First-principles data

PET-OMat-S (machine-learned potential) predicts that Lu₄C₃ in I4̄3d, No. 220 has a volume per atom of 16.0 Å³ per atom.